nonpolar Pbcn phase of ZrO2 with 6.25% cation-site La and 3.12% anion-site Cl substitution, stress-free, one quasi-random Zr30La2O62Cl2 cell / r2SCAN+rVV10 / CN_eff(La): 7.2 / average length of bonds to La: 2.438 Å / CN_eff(Zr): 5.9 / average length of bonds to Zr: 2.118 Å / CN_eff(O): 3.0 / average length of bonds to O: 2.125 Å